First-principles data

r²SCAN+rVV10//rev-vdW-DF2 run on Al(N(CH3)3) adsorbed on Ru(0001) (remark: the same calculation in rev-vdW-DF2 missed its lab check) finished: formation energy (against Al(s), CH4(g), NH3(g) and H2(g)) = 0.30 eV
optB88-vdW//rev-vdW-DF2 run on AlH(N(CH3)2) adsorbed on the W (110) facet (remark: the same calculation in rev-vdW-DF2 missed its lab check) finished: formation energy (against Al(s), CH4(g), NH3(g) and H2(g)) = -0.65 eV